Formula	System	Method	Remark	Result
(1̄11) face of bare monoclinic ZrO₂	ordered monolayer of the phosphonic acid C12H24F3O3P (R-PO(OH)2 → RPO3H* + H*, R = 12,12,12-trifluorododecyl, H* on a surface anion)	BEEF-vdW on rev-vdW-DF2 geometries	this kind of calculation missed its lab check; at one density or more, a proton has passed between the heads, so the equation gives their average form; at one density or more, protons moved, so the layer isn't quite the equation's product	preferred areal density based on per-molecule energy (2.25 versus 4.51) 2.25 molecules/nm²
bare wurtzite ZnO(10-10)	ordered monolayer of the carboxylic acid C9H18O2 (R-COOH → RCOO* + H*, R = octyl, H* on a surface anion)	optB88-vdW on rev-vdW-DF2 geometries	this kind of calculation missed its lab check	packing density with the lowest energy per molecule among 2.98, 3.98 and 4.47 2.98 molecules/nm²